## Au3 Ni1 O6 (space group #15), temperature: 300, grain: 50
Boltzmann equation in r2SCAN+U results
remark: without scattering by spins
mean lattice thermal conductivity at 300 K by the Boltzmann equation in r2SCAN+U: 16.66 W/(m K)
lattice thermal conductivity in its worst direction at 300 K by the Boltzmann equation in r2SCAN+U: 15.14 W/(m K)
ratio of the best direction's lattice thermal conductivity to the worst's at 300 K by the Boltzmann equation in r2SCAN+U: 1.19
mean lattice thermal conductivity in r2SCAN+U at 300 K in grains of 50 nm: 5.8 W/(m K)